DFT results

PBEsol ΔSCF on r2SCAN+rVV10 geometries gives a surface O atom (bonded to Si, and to Si of the adsorbate; 0.1 Å above the adsorbate-free surface's top heavy atom) beside the adsorbed product of the step O-SiMe2(NMe2)* + H2O → O-SiMe2(OH)* + HNMe2 (earlier: SiMe2(NMe2)2 binds at O-H and loses NMe2 as HNMe2) on (101) face of alpha-cristobalite SiO₂ carrying 4.9 hydroxyls per square nanometre as single silanols (adsorbed at an areal density of 0.61/nm²) (remark: its lab check passed, but had no case like this; the product may have lower forms) a core-level O 1s binding energy (from the vacuum level of the adsorbate-free surface, calibrated to one measured line) of 537.62 eV and a core-level O 1s binding-energy shift (relative to the substrate's own line) of -0.32 eV.